low-density non-crystalline InGaZnO$_{4}$ (mass density 5.24 g/cm³), O vacancy holding one H (charge 0; as H on metal; the missing O was bonded to 2 In and 1 Ga; nearest metals Ga at 2.0 Å, In at 2.3 Å, In at 2.9 Å, Ga at 3.0 Å and In at 3.5 Å) by HSE06 (remark: not checked against measurements; a learned potential made the glass; it may ionize in a larger cell) => energy relative to the average of the two neighboring charge states (positive if this form is never stable) 0.44 eV
diamond (C), C self-interstitial next to substitutional Si, charge +1, C1 but nearly Cs symmetry, local vibrational mode: the 2nd highest of 3 by PBEsol at r2SCAN's lattice => harmonic vibrational frequency 1619 1/cm
lone V ad-atom on Fe(100) by transition-state theory on RPBE (remark: the same calculation in r2SCAN+rVV10 missed its lab check on barriers; functionals disagree on its spin; the prefactor is assumed, and may be tenfold off) => single-path rate of place exchange between adatom and surface atom at 25 °C 0.44 s⁻¹, single-path rate of place exchange between adatom and surface atom at 100 °C 160 s⁻¹, single-path rate of place exchange between adatom and surface atom at 250 °C 140000 s⁻¹, single-path rate of place exchange between adatom and surface atom at 400 °C 6e+06 s⁻¹
the aqueous cleavage of the Si-O bond of Si(OH)3-OSiH3 (a cluster model of SiO2) by H3PO4, 6 further explicit waters, etchant at 1 mol/L, associative path by ωB97M-V/SMD//B3LYP-D4 (remark: this method missed its lab check; the change with temperature is unreliable) => largest free energy barrier at 80 °C measured from the reactants or any preceding minimum 76.1 kJ mol⁻¹, log10(k$_{Eyring}$/s⁻¹) per bond at 80 °C with 1 mol/L etchant 1.6, largest free energy barrier at 160 °C measured from the reactants or any preceding minimum 91.8 kJ mol⁻¹, log10(k$_{Eyring}$/s⁻¹) per bond at 160 °C with 1 mol/L etchant 1.9
IrSi (Pnma), V on Ir's site, rich limits set by the pure elements or spontaneous vacancies, ignoring other compounds by PBEsol on r2SCAN geometries (remark: not checked against measurements) => heat of solution of bulk vanadium at the Ir-rich limit 0.74 eV, heat of solution of bulk vanadium at the Si-rich limit -0.71 eV
gaseous CF3NF2, name: pentafluoromethylamine by binary-encounter-Bethe (BEB) theory on G0W0 levels//ωB97X-D3(BJ) (remark: not checked against measurements) => total cross section for ionization by electron impact at 15 eV 0.0912 Å², total cross section for ionization by electron impact at 20 eV 0.825 Å², total cross section for ionization by electron impact at 30 eV 3.31 Å², total cross section for ionization by electron impact at 50 eV 6.41 Å², total cross section for ionization by electron impact at 70 eV 7.85 Å², total cross section for ionization by electron impact at 100 eV 8.61 Å²
silanol-bearing α-cristobalite SiO$_{2}$(101) (4.9 single SiOH/nm²), one impact of a neutral 50 eV Ar atom, incident along the normal, aimed at a point 0.1 Å from the highest Si atom, on a line that passes 0.87 Å from O at the top and 1.68 Å from H 0.1 Å above the top, slab at 0 K, depths below the host's highest atom, negative above it by r2SCAN molecular dynamics (remark: one trajectory, not a mean) => depth of the incident particle at 0.8 fs -3.19 Å, depth of the incident particle at 5 fs -2.54 Å, depth of the incident particle at 9.2 fs -1.89 Å, depth of the incident particle at 13.4 fs -1.27 Å, depth of the incident particle at 19 fs -0.58 Å, depth of the incident particle at 25.6 fs 0.05 Å
amorphous In-Ga oxide (In:Ga = 3:1), O atom (bonded to 2 In and 1 Ga at 1.82 to 2.08 Å), defect-free, quenched sample 7 by r2SCAN with semicore states (remark: such values missed their lab check; a learned potential made the glass) => ¹⁷O quadrupolar coupling constant C_Q 5.63 MHz